1. amorphous gallium-zinc oxide (1:5 Ga:Zn), Zn atom (bonded to 3 O; to 4 O without the defect; 2.27 Å from the defect) at an O vacancy (charge +2; the missing O was bonded to 4 Zn; nearest metals Zn at 2.3 Å, Zn at 2.4 Å, Zn at 2.6 Å, Zn at 3.3 Å and Zn at 3.4 Å): DFT-r2SCAN (remark: not checked against measurements; a learned potential made the glass; without the cell's charged background, about 0.2 eV higher per unit of positive charge; with the core hole its sign may differ) initial-state Zn 1s binding-energy shift (relative to its element's mean in the defect-free film) 0.81 eV, initial-state Zn 1s binding-energy shift (relative to the same atom without the defect) 1.03 eV